Calculated properties

Compound & Symmetry & System & Functional & Lowest ω$_{opt}$(Γ) (< 0 if imaginary) [cm^-1] & ε$_∞$ (isotropic average) & experiment \\
\hline
wurtzite AlN & P63mc & -2.4% biaxial strain in the (10-10) plane & PBE & 234.4 & 4.507 & unstrained AlN (P63mc): electronic permittivity 4.6 \\